Simulation summary

[HSE06+D3(BJ)] Al2Se3 (P3m1), sheet, 3 layers: calculated Eg = 0.00 eV; vs expt.: bulk Al2Se3 (defect wurtzite, P63mc): band gap = 3.1 eV (300 K)